Computed values

With ωB97X-D3(BJ), we obtain for the gas-phase silylation Sn(N(CH3)2)4 + Si2H6 → Sn(N(CH3)2)3(SiH3) + SiH3N(CH3)2 a Sn–N bond distance (reacting bond, first reactant) of 2.01 Å, a Mayer bond index for the Sn-N bond that reacts in the first reactant of 0.87, a Hirshfeld charge q_Sn in reactant 1 of 0.66 e, a length of the Si-Si bond of the second reactant that undergoes reaction of 2.33 Å, a Si-Si Mayer bond order (reacting bond, second reactant) of 0.95 and a Hirshfeld charge of the reacting Si atom in the second reactant of 0.2 e. With ωB97X-D3(BJ), we obtain for Sn(N(CH3)2)4 + N2H4 → Sn(N(CH3)2)3(NH2NH) + HN(CH3)2 (gas phase) a Sn–N bond distance (reacting bond, first reactant) of 2.01 Å, a Mayer bond index for the Sn-N bond that reacts in the first reactant of 0.87, a Hirshfeld charge q_Sn in reactant 1 of 0.66 e, an internuclear distance of the reacting H–N bond in the second reactant of 1.02 Å and a Mayer bond order (MBO) of the reactive H–N bond in the second reactant of 0.99.